Calculated properties

the reaction CNH* → NH* + C* on Si-terminated HfSi(210) (axes b < c < a) by rev-vdW-DF2 (remark: the surface itself rearranges; a much lower path may exist) => dTS(C-N), breaking bond 1.88 Å, ν_imag of the transition state (magnitude, slab frozen) 366 cm^-1, transition-state net Bader charge of the adsorbate -2.60 e, ZPE correction to the forward barrier -0.05 eV
the gas-phase protolysis SiCl(CH3)(OH)2 + H2O → SiCl(OH)3 + CH4 by ωB97M-V//ωB97X-D3(BJ) => enthalpy of reaction at 298 K -102.7 kJ mol⁻¹, Gibbs free energy change for the reaction at 100 °C and 1 bar -95.5 kJ mol⁻¹, Gibbs free energy change for the reaction at 200 °C and 1 bar -93.4 kJ mol⁻¹, Gibbs free energy change for the reaction at 300 °C and 1 bar -91.1 kJ mol⁻¹, Gibbs free energy change for the reaction at 400 °C and 1 bar -88.8 kJ mol⁻¹
W(CO)6 adsorbed on bare β-Si3N4(0001), coverage 0.67 per nm², intact by r²SCAN+rVV10 (remark: not checked against measurements; the surface is metastable, as it has a lower form) => adsorption energy E_ads (negative = exothermic) -5.43 eV
GaN, Ca at the Ga position, charge +1, spin 1, about Cs symmetry, nucleus: Ca with 4 N at 2.19 to 2.26 Å, part of the defect, 2.26 Å from the atom with the most spin by DD-PBE0 on HSE06 geometries (remark: the isotropic part lacks core polarization) => ⁴³Ca Fermi contact coupling -8.07 MHz, anisotropic ⁴³Ca hyperfine constant b (A∥ = a + 2b) 2.93 MHz
α-cristobalite SiO2(101) with 4.9 single silanols per nm², band of the O-H stretch of hydrogen-bonded OH bonded to Hf and Si (one mode per cell) at the reacting site before the step O-HfCl3* + MeOH → O-HfCl2(OMe)* + HCl (earlier: HfCl4 binds at O-H and loses Cl as HCl), 1.6 nm² cell by PBEsol => bond length averaged over the stretching bonds 0.998 Å
gas-phase ion-pair formation e⁻ + GeCl2(NMe3) → GeCl2⁻ + NMe3⁺ + e⁻ by CCSD(T)//ωB97X-D3(BJ) (remark: not checked against measurements) => 0 K thermochemical threshold energy 7.61 eV
Ge on Si's site with added H near the interface of nitrided SiO2 on the polar faces of 4H-SiC, 3.2 Å into the 4H-SiC from interface 1, the Si face, (0001), of 4H-SiC against nitrided SiO2 by HSE06 (remark: one site in one model; not checked against measurements) => binding energy of H (positive for bound) referenced to the H interstitial 4.9 Å deep in 4H-SiC, EF at the valence-band maximum of 4H-SiC 0.45 eV, binding energy (bound if positive) versus interstitial H at a depth of 4.9 Å in 4H-SiC, Fermi energy at mid-gap of 4H-SiC 0.45 eV, ΔEb (positive if bound) with respect to H_i 4.9 Å deep in the 4H-SiC, EF = E_CBM(4H-SiC) -0.05 eV
In 3-mer on clean Ge(100) reconstructed p(2×2) with buckled dimers, lowest form found, unreacted with the surface by r²SCAN+rVV10 (remark: this method missed its lab check; may include a change of the surface itself) => per-atom dissociation energy of the supported cluster into isolated adatoms 0.35 eV, binding energy of one atom to the rest of the adsorbed cluster, relative to an isolated adatom (positive if bound) 0.39 eV, cluster binding energy per atom with respect to atoms in vacuum (> 0 if bound) 2.88 eV
pristine monoclinic HfO₂(001), N atom (bonded to 2 C and Si, and to Hf of the surface) of intact adsorbed SiMe2(NMe2)2, coverage 0.95 per nm² by HSE06 ΔSCF on r²SCAN+rVV10 geometries (remark: its lab check passed, but had no case like this; the surface is metastable, as it has a lower form; a bond of the surface opens) => BE(N 1s) relative to E_vac of the surface prior to adsorption (single-line experimental calibration) 405.10 eV
amorphous In-Ga-Zn oxide (In:Ga:Zn = 3:1:1), O atom (bonded to 1 In, 1 Ga and 1 Zn; 3.79 Å from the defect) at an O vacancy with one H 2.8 Å away (charge -1; as H on metal; the missing O was bonded to 3 In; the metals nearest to the vacant site are In at 1.6 Å, In at 1.8 Å, In at 2.3 Å, In at 3.2 Å and Ga at 3.6 Å) by r²SCAN (remark: such values missed their lab check; a learned potential made the glass; it may ionize in a larger cell; metals trap two of the electrons, and in HSE06 such forms are almost never as stable as charge +1) => ¹⁷O QCC (C_Q) 4.21 MHz, EFG tensor asymmetry 0.66
ZrO₂:Al,H (P21/c monoclinic) with 3.12% cation-site Al and 1.56% anion-site H, stress-free, one quasi-random Zr31AlO63H cell by PBEsol => mean static dielectric constant at fixed strain 20.0, minimum principal static dielectric constant (clamped, constant strain) 16.5, intermediate principal component of the static permittivity tensor (clamped) 21.0, largest principal static dielectric constant at fixed strain 22.6
free-standing (100) slab of antipolar orthorhombic (Pbca) ZrO₂ with 6 cation layers, indexed on a 10.1 × 5.3 × 5.1 Å cell, with 1 × (O added as a peroxide) on each face per 27 Å² cell by one-shot HSE06 on r²SCAN+rVV10 orbitals and geometries (remark: not checked against measurements; the bare film is only metastable) => surface peroxide formation energy E_f per extra O atom (bare slab reference, O₂ reservoir, negative if favorable) 0.277 eV, ionization energy shift with respect to the bare film (referenced to the bulk band edge, average of both faces) 0.05 eV